C15b ZrNi$_{5}$, substitutional gold impurity at the nickel site (16-fold site), 1 in 20 by PW91 => net spin magnetic moment per cell 0.009 Bohr magnetons, largest local magnetic moment (spin contribution) 0.002 Bohr magnetons
rhombohedral alumina [R$\bar{3}$, no. 148], neutral aluminum monovacancy (site 3 of 3), 40-atom cell by GGA-PBEsol => net spin magnetic moment per cell 3 Bohr magnetons, largest local magnetic moment (spin contribution) 0.426 Bohr magnetons
GeSi5N8 [R-3m], Al substituting for Ge, 1 in 4 by LDA (remark: doubtful) => net spin magnetic moment per cell 0.000 Bohr magnetons, largest local magnetic moment (spin contribution) 0.000 Bohr magnetons
monoclinic HfTi$_{2}$VO$_{8}$ [P2/m, no. 10], neutral interstitial lithium atom, 24-atom cell by r²SCAN => net spin magnetic moment per cell 3 Bohr magnetons, largest local magnetic moment (spin contribution) 1.437 Bohr magnetons